{"compound": "AlN", "system": "Na_Al defect, charge +2, spin 1, about C3v symmetry, nucleus: Al with 4 N at 1.89 Å, 6.08 Å from the atom with the most spin", "method": "DD-PBE0 on HSE06 geometries", "remark": "the ground state is unsure; may be spin-contaminated", "²⁷Al quadrupolar coupling constant [MHz]": 0.59, "integrated spin magnetization in the atom's Voronoi volume [electrons]": 0.004}